Simulation summary

rVV10 gives the cubic InNiGe(110) surface (F-43m, cubic) (film 10.4 angstroms in thickness) a work function of 4.62 eV.
DFT-PBEsol gives a (001) film of VCuAl (thickness ≈ 8 Å) a work function of 4.57 eV.
PET-MAD-S 1.6 (machine-learned potential) gives trigonal In2AlNAs2 (P3m1, trigonal) a min. optical phonon freq. at Γ (imag. as negative) of 51.13 cm-1.
OFR2 predicts that Sn substituting for Ge (Sn_Ge) in orthorhombic ZrPdGe (Pnma, orthorhombic) (1-in-8 replacement) has a ΔE_sub of 0.86 eV.
vdW-DF2 gives orthorhombic BaSrSn4O6 (Amm2, orthorhombic) a m_h* (harmonic average over directions) of 0.435 m₀.
DFT-PBEsol predicts that a (001) film of Ta4Mo (approximately 8 Å thick, {100} in cubic notation) has an a of 3.233 Å, a ⟨d_NN⟩ of 2.745 Å and a thickness t measured between outermost atomic centres of 6.189 Å.
rVV10 gives a sheet of trigonal CrSCl (P3m1, trigonal) (N = 3 layers) a cleaving energy of 0.38 J/m2.
DFT (LDA) predicts that a neutral Br-on-N antisite in Li5NBr2 (Immm) (40-atom cell, from the pure elements) (remark: doubtful: it includes the strain energy of another functional's geometry) has a formation energy of 1.41 eV.
DFT-HSE06 gives monoclinic Al2B6P2Sb5As (Cm, monoclinic) a computed band-gap energy of 0.00 eV.
r2SCAN+rVV10 predicts that Pd substituting for Pt in a sheet of PtSe4 (1 in 4) has a work function of 5.18 eV.
MGGAC predicts that the tetragonal SrRhGe3(100) surface (I4mm, tetragonal) (film 8.8 angstroms in thickness) has an average DOS within approximately ±0.2 eV of the Fermi level of 0.520 states/eV per atom.
DFT-r2SCAN gives Hf substituting for Ti (Hf_Ti) (14-fold site) in tetragonal TiW (I4/mmm, tetragonal) (1-in-16 replacement) an average DOS within approximately ±0.4 eV of the Fermi level of 1.268 states/eV per atom.
mBEEF predicts that a neutral W vacancy (V_W) in a sheet of TaWS3Se (36-atom host supercell) has an average DOS within approximately ±0.4 eV of the Fermi level of 0.446 states/eV per atom.
MACE-MPA-0 (machine-learned potential) predicts that Se substituting for Sb (5-fold site) in stibnite Sb2S3 (Pnma) (1 in 16) (remark: doubtful: it includes the strain energy of another functional's geometry) has a ΔE_sub of 2.00 eV.
HISS predicts that the tetragonal MgMo4Ir5(110) surface (P4/mmm, tetragonal) (film 7.8 angstroms in thickness) has a computed band-gap energy of 0.00 eV.
r2SCAN+D3(BJ)-ATM gives the orthorhombic Ti2C(100) surface (Pnma, orthorhombic) (film 9.9 angstroms in thickness) an average DOS within approximately ±0.2 eV of the Fermi level of 0.856 states/eV per atom.